DFT results

- AgScMnCl₆ (P312): TASK magnetic moment 0.56 μ_B/atom